gaseous GaMe2Br, name: bromodimethylgallium / G0W0@ωB97X-D3(BJ)//ωB97X-D3(BJ) (remark: not checked against measurements) / BE of occupied level 2 (levels counted from the highest, degeneracies grouped): 10.5 eV / BE of occupied level 3 (levels counted from the highest, degeneracies grouped): 10.9 eV / BE of occupied level 4 (levels counted from the highest, degeneracies grouped): 11.1 eV / BE of occupied level 5 (levels counted from the highest, degeneracies grouped): 14.4 eV / BE of occupied level 6 (levels counted from the highest, degeneracies grouped): 14.5 eV / BE of occupied level 7 (levels counted from the highest, degeneracies grouped): 22.3 eV
gaseous SnMe3(OiPr), name: isopropoxotrimethyltin / G0W0@ωB97X-D3(BJ)//ωB97X-D3(BJ) (remark: not checked against measurements) / BE of occupied level 2 (levels counted from the highest, degeneracies grouped): 9.9 eV / BE of occupied level 3 (levels counted from the highest, degeneracies grouped): 10.5 eV / BE of occupied level 4 (levels counted from the highest, degeneracies grouped): 12.5 eV / BE of occupied level 5 (levels counted from the highest, degeneracies grouped): 12.7 eV / BE of occupied level 6 (levels counted from the highest, degeneracies grouped): 13.6 eV / BE of occupied level 7 (levels counted from the highest, degeneracies grouped): 14.0 eV
gaseous SbMe2(NEtMe), name: (ethylmethylamido)dimethylantimony / G0W0@ωB97X-D3(BJ)//ωB97X-D3(BJ) (remark: not checked against measurements) / BE of occupied level 2 (levels counted from the highest, degeneracies grouped): 8.7 eV / BE of occupied level 3 (levels counted from the highest, degeneracies grouped): 10.7 eV / BE of occupied level 4 (levels counted from the highest, degeneracies grouped): 11.1 eV / BE of occupied level 5 (levels counted from the highest, degeneracies grouped): 12.3 eV / BE of occupied level 6 (levels counted from the highest, degeneracies grouped): 13.0 eV / BE of occupied level 7 (levels counted from the highest, degeneracies grouped): 13.7 eV
gaseous Sn(OMe)4, name: tetramethoxotin / G0W0@ωB97X-D3(BJ)//ωB97X-D3(BJ) (remark: not checked against measurements) / BE of occupied level 2 (levels counted from the highest, degeneracies grouped): 11.3 eV / BE of occupied level 3 (levels counted from the highest, degeneracies grouped): 11.6 eV / BE of occupied level 4 (levels counted from the highest, degeneracies grouped): 12.4 eV / BE of occupied level 5 (levels counted from the highest, degeneracies grouped): 14.9 eV / BE of occupied level 6 (levels counted from the highest, degeneracies grouped): 15.0 eV / BE of occupied level 7 (levels counted from the highest, degeneracies grouped): 15.5 eV
gaseous AlCl2(dmae), name: dichloro(2-dimethylaminoethoxo)aluminium / G0W0@ωB97X-D3(BJ)//ωB97X-D3(BJ) (remark: not checked against measurements) / BE of occupied level 2 (levels counted from the highest, degeneracies grouped): 11.1 eV / BE of occupied level 3 (levels counted from the highest, degeneracies grouped): 11.1 eV / BE of occupied level 4 (levels counted from the highest, degeneracies grouped): 11.4 eV / BE of occupied level 5 (levels counted from the highest, degeneracies grouped): 11.7 eV / BE of occupied level 6 (levels counted from the highest, degeneracies grouped): 12.2 eV / BE of occupied level 7 (levels counted from the highest, degeneracies grouped): 12.7 eV
gaseous PbI4, name: lead tetraiodide / G0W0@ωB97X-D3(BJ)//ωB97X-D3(BJ) (remark: not checked against measurements) / BE of occupied level 2 (levels counted from the highest, degeneracies grouped): 10.4 eV / BE of occupied level 3 (levels counted from the highest, degeneracies grouped): 11.9 eV / BE of occupied level 4 (levels counted from the highest, degeneracies grouped): 16.7 eV / BE of occupied level 5 (levels counted from the highest, degeneracies grouped): 21.2 eV / BE of occupied level 6 (levels counted from the highest, degeneracies grouped): 22.4 eV
gaseous InMe(PH3), name: methyl(phosphine)indium / G0W0@ωB97X-D3(BJ)//ωB97X-D3(BJ) (remark: not checked against measurements) / BE of occupied level 2 (levels counted from the highest, degeneracies grouped): 10.2 eV / BE of occupied level 3 (levels counted from the highest, degeneracies grouped): 12.1 eV / BE of occupied level 4 (levels counted from the highest, degeneracies grouped): 13.0 eV / BE of occupied level 5 (levels counted from the highest, degeneracies grouped): 14.3 eV / BE of occupied level 6 (levels counted from the highest, degeneracies grouped): 20.8 eV / BE of occupied level 7 (levels counted from the highest, degeneracies grouped): 21.4 eV
gaseous Zn(OH)(iPr-amd), name: (N,N'-diisopropylacetamidinato)(hydroxo)zinc / G0W0@ωB97X-D3(BJ)//ωB97X-D3(BJ) (remark: not checked against measurements) / BE of occupied level 2 (levels counted from the highest, degeneracies grouped): 10.0 eV / BE of occupied level 3 (levels counted from the highest, degeneracies grouped): 10.1 eV / BE of occupied level 4 (levels counted from the highest, degeneracies grouped): 10.3 eV / BE of occupied level 5 (levels counted from the highest, degeneracies grouped): 11.4 eV / BE of occupied level 6 (levels counted from the highest, degeneracies grouped): 11.4 eV / BE of occupied level 7 (levels counted from the highest, degeneracies grouped): 12.2 eV
gaseous SbH(tBu)2, name: bis(tert-butyl)hydridoantimony / G0W0@ωB97X-D3(BJ)//ωB97X-D3(BJ) (remark: not checked against measurements) / BE of occupied level 2 (levels counted from the highest, degeneracies grouped): 9.3 eV / BE of occupied level 3 (levels counted from the highest, degeneracies grouped): 10.6 eV / BE of occupied level 4 (levels counted from the highest, degeneracies grouped): 11.7 eV / BE of occupied level 5 (levels counted from the highest, degeneracies grouped): 12.0 eV / BE of occupied level 6 (levels counted from the highest, degeneracies grouped): 13.1 eV / BE of occupied level 7 (levels counted from the highest, degeneracies grouped): 13.6 eV